Calculated properties

Formula, Case, Method, Remark, "Activation energy of the defect's diffusivity (charge +2, 100 to 400 °C) [eV]", "Log10 of the diffusivity's Arrhenius prefactor in cm²/s (charge +2, 100 to 400 °C)"
"V_O defect in amorphous In-Ga-Zn oxide, In/Ga/Zn = 2/3/1", "174-atom cell, configuration 8", HSE06 (relaxed in HSE06) + transition-state theory with r2SCAN prefactors, a learned potential made the glass; not checked against measurements; the highest saddle's energy is only estimated; corrected for the glass's own relaxation, 1.20, -1.6